First-principles data

According to GGA-PBEsol, trigonal GaBP₂ (P3m1, no. 156) has a lowest zone-center optical phonon frequency (negative if imaginary) of 67.44 cm⁻¹.
According to PET-OMat-S (machine-learned potential), Ti6O (P-31m) (+1.2% uniaxial strain along [0001]) (remark: without LO-TO splitting) has a highest Γ-point phonon frequency of 483 cm⁻¹.
According to GGA-PBEsol, tetragonal K₄Ca₄Bi₃As (I4mm, no. 107) has a volume per atom of 38.0 Å3/atom.
According to r²SCAN, orthorhombic Ca₄TeSeF₄ (Cmmm, no. 65) (remark: without LO-TO splitting) has a highest Γ-point phonon frequency of 374 cm⁻¹.
According to HSE, trigonal In₂GaAlP₄ (P3m1, no. 156) (at 4 GPa) has a calculated minimum direct energy gap of 1.677 eV.
According to GGA-PBEsol, tetragonal Ba₂Cu₂CoO₂S₂ (I4/mmm, no. 139) (at 6 GPa) has a volume strain εV of -5.910 %.
At the HSE level, In4P3As (P3m1) shows a calculated minimum direct energy gap of 1.050 eV.
According to HSE, orthorhombic BaMnNiSbAs (C222₁, no. 20) has a calculated band-gap energy of 0.00 eV.
According to GGA-PBEsol, orthorhombic CsHO (Cmc2₁, no. 36) (remark: without LO-TO splitting) has a highest Γ-point phonon frequency of 3293 cm⁻¹.
According to r²SCAN, rutile GeO2 (P42/mnm) (-2.25% biaxial strain in the (110) plane, other dimensions held) has an avg. NN distance rNN of 1.849 angstrom, a min. Ge–1NN distance of 1.840 angstrom and a d_max from Ge to its first coordination shell of 1.900 angstrom.
At the SCAN level, tetragonal Ti₂CuAl₈ (P4/mmm, no. 123) shows a density of states N(E) averaged over approximately EF ± 0.4 eV of 0.471 states/eV per atom.
According to PBE0-1/3+SOC, orthorhombic Ga₃PSb₂ (Imm2, no. 44) has a calculated band-gap energy of 1.91 eV.